Computed values

compound; symmetry; system; functional; result
lithium magnesium silicide Li4Mg4Si3; Immm; -; DFT-r2SCAN; formation energy from the elements -0.2 eV per atom
thallium lead bismuth telluride TlPb2BiTe4; C2/m; -; r2SCAN+rVV10; mean atomic volume 35 A^3/atom
titanium tungsten germanide Ti2WGe2; Immm; -; DFT-r2SCAN; "density ρ 8.72 g/cc; energy above the lowest-energy combination of other phases 242 meV per atom; cohesive energy (E_coh) 5.30 eV per atom; density of states at the Fermi level 0.33 per eV per atom"
barium strontium germanide Ba3Sr2Ge3; Ima2; -; DFT-r2SCAN; magnetization M 0.0 μB per atom
Li2ZnTeSe; R3m; -; DFT-PBEsol; "temperature derivative of the energy gap near 300 K at constant lattice parameters -0.451 meV/K; electronic part of the relative permittivity from the PBEsol functional 6.5; ε_static at the PBEsol level 10.0; mean energy of the infrared-active phonon modes at the PBEsol level 34 meV"
HfVRu2 intermetallic; P4/mmm; element: V; DFT-PBE; "electric field gradient V_zz at the V site -1.04 10²¹ V/m²; EFG asymmetry parameter η at V 0.00; vanadium-51 quadrupolar coupling 1.31 MHz; frequency of the highest vanadium-51 nuclear quadrupole resonance (NQR) line 0.28 MHz"
(HF)4(NO2F); P1; -; optB86b-vdW; magnetization M 0.0 μB per atom
barium lead sulfide BaPb2S3; C2/m; -; r2SCAN+rVV10; calculated direct band gap 1.67 eV
potassium lithium aluminum antimonide KLiAl2Sb2; P-6m2; -; DFT-HSE06; calculated band gap 0.9 eV
lithium titanium nitride Li2Ti4N5; P-3m1; -; r2SCAN with the coupling to phonons; electronic heat capacity coefficient γ_el (r2SCAN functional) 15.18 mJ/(mol K²)
strontium magnesium zinc phosphide SrMgZn4P4; C2/m; -; DFT-r2SCAN; mean atomic volume 19 A^3/atom
LiSnF3; R3m; -; rev-vdW-DF2; magnetization M 0.0 μB per atom
palladium platinum silicide PdPtSi; I-4m2; -; DFT-PBEsol; "logarithmic average phonon frequency ω_log 14.3 meV; twice the first moment of the Eliashberg function α²F(ω) 116 meV²"
cesium indium bismuth hydride Cs2InBiH2; Imm2; gap: own, wavelength: 589, thickness: 500; DFT-r2SCAN; "calculated optical absorption edge minus bandgap 0.11 eV; calculated E_P at the smallest direct gap 0.27 eV; polarization-dependent absorption edge shift 0.47 eV; α at λ = 589 nm 13.68 per μm; maximum theoretical power conversion efficiency (PCE) of a solar absorber layer 500 nm thick 28.8 %; refractive index at a wavelength of 589 nm 3.30"
NiSi5P4; I-4; -; r2SCAN+rVV10; "frequency of the lowest-lying optical mode 166 cm^-1; ω_max(Γ) with LO–TO splitting 521 cm^-1"
SrCd2Br3Cl3; P31m; -; DFT-HSE06; calculated direct band gap 4.45 eV